Calculations on Fe₂YC₂ (I4/mmm) (fixed LaFe₂C₂ cell) with r2SCAN yield a N(E) within ~0.2 eV of EF of 0.640 states/eV per atom, an isotropic shear modulus μ (Hill approximation) of 50.91 GPa, a modulus of elasticity (Hill average) of 131.2 GPa, a C11 of 231.4 GPa, a C12 of 41.47 GPa and a C13 of 57.54 GPa. With LDA+U, we obtain for Pr3Sn (Pm-3m) a N(E) within ~0.2 eV of EF of 1.802 states/eV per atom, a Fermi-surface average of vF of 1.619 10⁵ m/s, a spin polarization near EF of 59.81 % and a max. atomic spin moment ms of 2.813 Bohr magnetons. With HSE06+D3, we obtain for Mg2CdI6 (C2/m) (at 4 GPa) a d_max from Mg to its first coordination shell of 2.852 Å and a volumetric change of -15.93 %. With SevenNet-0 (machine-learned potential), we obtain for Zr₅HfSe₆ (P6̄2m) a softest optical mode frequency at q = 0 (negative if unstable) of -97.62 1/cm. Calculations on CoPdAu2In (P3m1) (-2% uniaxial strain along [0001]) with PET-OMat-S (machine-learned potential) yield a volume of 18.5 Å^3/atom. With HSE06, we obtain for Pb₃Cd₃S₂Se₄ (P3m1) a density of 5.693 g/cm3, a mean NN distance of 2.711 Å, an a of 4.333 Å, a unit-cell parameter c of 24.02 Å and an average of the 4 shortest interatomic distances from the Pb site of 2.929 Å. Calculations on Ti₂TaSi₃C₆ (P3m1) with r²SCAN+rVV10 yield a power reflection coefficient at 589 nm of 35.81 %, a 589 nm refractive index of 3.804, an Im(ñ) at 589 nm of 0.792, a 193 nm refractive index of 1.836 and an Im(ñ) at 193 nm of 1.880. Calculations on BiKN₂ (Fd3̄m) with PET-OMAD-S (machine-learned potential) yield a ΔEf of 1.01 eV per atom.